Task: estimate the DFT-PBEsol result for Fe_Ir in LaIrNi₂ [R3m] (1 in 8).
Answer: energy of substitution 0.90 eV

Q: What does HISS give for the (100) surface plane of ZrAgAl [Cmcm] (9.3 Å film)?
A: The workfunction is 3.54 eV.

Q: What does MS1 give for ordered NbPdSi₀.₅Ge₀.₅ [Pmn2₁] (remark: doubtful: it includes the strain energy of another functional's geometry)?
A: The heat of formation is -0.66 eV per atom.

Q: What does DFT-PBEsol give for the (100) surface plane of Y₃Rh [Pnma] (3.5 Å film)?
A: The surface energy is 1.35 J m⁻².

Q: What does DFT-r2SCAN give for Sr substituting for In in chalcopyrite CuInS2 [I-42d] (1 in 8)?
A: The energy of substitution is -1.58 eV.

Task: estimate the DFT-HSE06 result for neutral N_As (next to 3 Ga and 1 In) in ordered In₀.₅Ga₂.₅N₂As [Cm] (36-atom cell, from the pure elements) (remark: doubtful: it includes the strain energy of another functional's geometry).
Answer: formation enthalpy -0.47 eV

Q: What does DFT-HSE06 give for As_P in RbPS₃ [Immm] (1 in 8)?
A: The calculated largest Eg near the Fermi energy is 2.655 eV and the calculated gap between the highest occupied and lowest unoccupied levels is 2.655 eV.

Q: What does DFT-r2SCAN give for the (110) surface plane of TaOsSb [F-43m] (6.5 Å film)?
A: The workfunction is 4.34 eV.

Task: estimate the DFT-PBEsol result for a neutral Au vacancy (site 1 of 3) in Ca2Au4AgAl3 [P-4m2] (30-atom cell).
Answer: D(E) averaged from about 0.4 eV below to about 0.4 eV above EF 0.418 states/eV per atom

Task: estimate the DFT-HSE06 result for the (010) surface plane of Pb₂Sn₂HgS₅ [Cm] (6.2 Å film).
Answer: calculated min. direct gap 1.445 eV

Q: What does r²SCAN+SOC give for Pb_Cu in CuO [P4₂/mmc] (12.5% Pb)?
A: The D(E) averaged from about 0.4 eV below to about 0.4 eV above EF is 0.512 states/eV per atom.

Task: estimate the DFT-HSE06 result for the (100) surface plane of Mg₂ZnN₂ [I4/mmm] (4.7 Å film) (remark: doubtful: it includes the strain energy of another functional's geometry).
Answer: surface energy 1.90 J m⁻²

Task: estimate the DFT-r2SCAN result for TiMnCu₄Ga₂ [P4/mmm].
Answer: cell length a 4.231 Å and lattice parameter c 5.871 Å

Task: estimate the r²SCAN-L result for the (0001) surface plane of In₂Se [P6₃/mmc] (16.9 Å film).
Answer: workfunction 3.35 eV

Task: estimate the DFT-r2SCAN result for Si_O (4-fold site) in tetragonal SrTiO₃ [I4/mcm] (1 in 24).
Answer: energy of substitution 10.88 eV

Q: What does r²SCAN-L give for Bi_Ta (6-fold site) in TaN [P-62m] (1 in 18) (remark: doubtful: it includes the strain energy of another functional's geometry)?
A: The energy of substitution is 7.30 eV.